Computed values

HfZrO4 in I41/a by PBE0@PBE → calculated VBM–CBM gap 6.98 eV
Li5CuCl6 in C2/m by revPBE+D3 → calculated VBM–CBM gap 2.69 eV
WSTe in R3m, at a pressure of 4 GPa by vdW-DF-cx → calculated VBM–CBM gap 0.39 eV
cubic BaZrO3 in Pm-3m, uniaxially strained by +0.8% along [111] by PBE0@PBE → calculated VBM–CBM gap 5.75 eV [experimental value: unstrained BaZrO3 (cubic perovskite, Pm-3m): band gap 5.3 eV]
H12CuSnN2O6 in P-1 by MS2 → calculated VBM–CBM gap 2.03 eV
ordered Sn0.5Si2Ge1.5C in Cm, ε_biax = +2% in the (001) plane by GFN1-xTB (tight binding) → calculated VBM–CBM gap 0.00 eV
MnFePd3Ni3 in Amm2, ε_biax = +3% in the (001) plane by DFT-PBEsol → calculated VBM–CBM gap 0.00 eV
wurtzite CdS in P6_3mc, uniaxially strained by -1.2% along [0001] by HSE06@PBE → calculated VBM–CBM gap 2.17 eV [experimental value: unstrained CdS (P63mc): band gap 2.45 eV (298 K)]
Mg5ZnO6 in P4/mmm by DFT-r2SCAN → calculated VBM–CBM gap 3.57 eV
hcp Al, ε_biax = +0.5% in the (0001) plane by rVV10 → calculated VBM–CBM gap 0.00 eV [experimental value: unstrained Al (Fm-3m): band gap 0 eV (a metal, no gap)]
GeSi5 in Imm2 by PBE0@PBE → calculated VBM–CBM gap 1.68 eV
ScCu2GaO4 in P-3m1, uniaxially strained by +1.6% along [0001] by PBE+U → calculated VBM–CBM gap 1.09 eV
ordered Si0.125Ge0.875 in P-43m, ε_biax = -1.5% in the (001) plane by GFN1-xTB (tight binding) (remark: doubtful: the gap is so narrow that the bands may be crossed or inverted) → calculated VBM–CBM gap 0.13 eV
TaVO5 in P2_1/m, uniaxially strained by -3% along [100] by DFT-PBEsol → calculated VBM–CBM gap 1.46 eV
MgSnGe2N4 in Cm by DFT-r2SCAN → calculated VBM–CBM gap 1.23 eV
AlScO3 in P3m1 by DFT-PBEsol → calculated VBM–CBM gap 3.51 eV
PbS, sheet by DFT-HSE06 → calculated VBM–CBM gap 2.18 eV
SrTiO3 in Pm-3m, lattice fixed to that of SrMnO3 by optB88-vdW → calculated VBM–CBM gap 2.03 eV [experimental value: unstrained SrTiO3 (cubic perovskite, Pm-3m): band gap 3.2 eV]
AlN in F-43m by GW (G0W0@PBE) → calculated VBM–CBM gap 4.64 eV [experimental value: band gap 5.34 eV (zincblende)]
SbTeI in P2_1/c by HSE06@PBE → calculated VBM–CBM gap 1.40 eV [experimental value: SbTeI (phase not stated): optical gap 1.25 eV (along c, light polarised E parallel to c)]
Ba3SrCo4O12 in Pm, spins alternating (001) planes by DFT-r2SCAN → calculated VBM–CBM gap 0.00 eV
HfGeO4 in P-4m2 by HSE06@PBE → calculated VBM–CBM gap 2.37 eV
GeSiN2O in Cm by DFT-PBE → calculated VBM–CBM gap 3.65 eV
wurtzite MgO in P63mc, on the lattice of ZnO by DFT-r2SCAN → calculated VBM–CBM gap 4.34 eV [experimental value: unstrained MgO (magnesia, Fm-3m): band gap 7.8 eV]